First-principles data

| formula | case | method | remark | result |
|---|---|---|---|---|
| bare, distorted (100) surface of cubic TaN | C atom (bonded to H, 2 C and Ru; one of 6 alike) of intact adsorbed Ru(EtCp)2, θ = 0.65 nm⁻² | RPBE ΔSCF on r2SCAN+rVV10 geometries | its lab check passed, but had no case like this; the thin slab distorts; the surface is metastable, as it has a lower form; a lower magnetic state wasn't used; partly dissociated, with a bond stretched by over 18%; the slab is probably too thin, so it may be 0.4 eV off; a bond of the surface opens; a charge-transfer final state, so the main line may lie higher | EB(C 1s) (EF = 0, calibrated to one experimental line) 284.57 eV |
| 4H-SiC | vacancy–H complex (V_C–H_i), k configuration on the C sublattice, M(q = +1) = 0 μ_B, M(q = 0) = 1 μ_B | r2SCAN | - | mass-weighted displacement ΔQ between charge states +1 and 0 1.12 amu^½ Å; maximum displacement of any atom between the q = +1 and q = 0 geometries 0.11 angstrom |